Calculated properties

Q: What does r²SCAN on HSE06 geometries give for arsenic at the silicon position complexed with vanadium at the silicon position in 4H-SiC (4H polytype, charge +1, spin 1/2, on the hexagonal site of Si and the quasi-cubic site of Si, about Cs symmetry, nucleus: Si with 4 C at 1.86 to 1.89 Å, 3.11 Å from the atom with the most spin, mean of 2 alike) (remark: the isotropic part lacks core polarization)?
A: The ²⁹Si a_iso is -31.0 MHz and the axial spin-dipolar term b of the ²⁹Si A-tensor (A∥ = a_iso + 2b) is -1.89 MHz.